r²SCAN predicts that 193Ir Mössbauer spectroscopy of BaCuIrZn (R3m) has a quadrupole splitting (Ir) of 3.83 mm/s, a field gradient Vzz (Ir) of 24.8 ×10²¹ V/m² and a field gradient's asymmetry (Ir) of 0.00.
r²SCAN predicts that 193Ir Mössbauer spectroscopy of Al2IrSr (R-3m) has a quadrupole splitting (Ir) of 1.83 mm/s, a field gradient Vzz (Ir) of 11.9 ×10²¹ V/m² and a field gradient's asymmetry (Ir) of 0.00.